Calculated properties

Q: What does DFT (PBE) give for In₃Ga₂AsSb₄ (space group R3m)?
A: The formation energy is -0.14 eV/atom.